Al$_3$YO$_6$ (#146) | r2SCAN | lowest q = 0 optical phonon frequency ν$_{opt}$ (minus sign if imaginary) 164.9 cm⁻¹ | average ε$_∞$ 3.481 | n$_∞$ (orientational average) 1.866 | linear birefringence (e-ray index minus o-ray index) -0.039
Zn$_4$HgS$_3$Te$_2$ (#44) | DD-r2SCANH | computed direct gap E$_g$,dir 1.529 eV
AlGa$_4$ (#12) | HSE06 (remark: without LO-TO splitting) | ω$_{max}$(Γ) 201 cm⁻¹
TiZr$_3$Te$_8$ (#166) | rVV10 | Voigt–Reuss–Hill shear modulus 11.33 GPa | VRH Young's modulus 29.96 GPa | elastic tensor component C$_{11}$ 65.56 GPa | elastic tensor component C$_{12}$ 17.12 GPa | elastic tensor component C$_{13}$ 14.48 GPa | elastic tensor component C$_{33}$ 38.06 GPa
IrYSi$_3$ (#107) | PBEsol | enthalpy of formation -0.85 eV atom⁻¹
BaHfF6 (R-3m) | LDA | lowest q = 0 optical phonon frequency ν$_{opt}$ (minus sign if imaginary) -72.98 cm⁻¹
Zn$_2$Sb$_2$O$_7$ (#12) | r2SCAN | bulk modulus K 79 GPa
Ag$_2$ScNaCl$_6$ (#146), -0.75% (0001) biaxial strain | r2SCAN | lowest q = 0 optical phonon frequency ν$_{opt}$ (minus sign if imaginary) 37.82 cm⁻¹ | average ε$_∞$ 3.436 | n$_∞$ (orientational average) 1.854 | linear birefringence (e-ray index minus o-ray index) -0.033